1. Cu2NiSi (space group P21/m): RPA on RPBE's orbitals, for r²SCAN's lowest face RPA surface energy 1.47 J m⁻²
2. Fe2VAl (space group Fm-3m): RPA on RPBE's orbitals, for r²SCAN's lowest face RPA surface energy 3.08 J m⁻²
3. Sc2TeS (space group #160): RPA on RPBE's orbitals, for r²SCAN+rVV10's lowest face RPA surface energy 0.87 J m⁻²
4. bcc Nb: RPA on RPBE's orbitals, for r²SCAN's lowest face RPA surface energy 2.49 J m⁻²
5. Mg3GaN (space group #221): RPA on RPBE's orbitals, for r²SCAN+rVV10's lowest face RPA surface energy 0.90 J m⁻²
6. Rh2TiAl (space group #139): RPA on RPBE's orbitals, for r²SCAN's lowest face RPA surface energy 2.19 J m⁻²
7. rock-salt CaO (space group #225): RPA on RPBE's orbitals, for r²SCAN+rVV10's lowest face RPA surface energy 0.84 J m⁻²
8. Zr4W3Re5 (space group #166): RPA on RPBE's orbitals, for r²SCAN's lowest face RPA surface energy 3.30 J m⁻²
9. V2MoRu (space group #225): RPA on RPBE's orbitals, for r²SCAN+rVV10's lowest face RPA surface energy 3.32 J m⁻²
10. AlSiO3 (space group #162): RPA on RPBE's orbitals, for r²SCAN's lowest face RPA surface energy 1.56 J m⁻²
11. NiSi3 (space group P21/m): RPA on RPBE's orbitals, for r²SCAN+rVV10's lowest face RPA surface energy 1.11 J m⁻²
12. ilmenite MgSnO3: RPA on RPBE's orbitals, for r²SCAN's lowest face RPA surface energy 1.08 J m⁻²